Calculated properties

Compound & Symmetry & Method & Volume [Å³/atom] \\
\hline
cubic Ca₃SnSe₄ & Pm3̄m & DFT-PBEsol & 25.7 \\
Nb2RhCo & P4/mmm & r²SCAN+rVV10 & 14.6 \\
orthorhombic ZrCuGaSe₃ & Cmcm & DFT-r2SCAN & 22.1 \\
tetragonal Nb₃B₂ & P4/mbm & mBEEF & 12.5 \\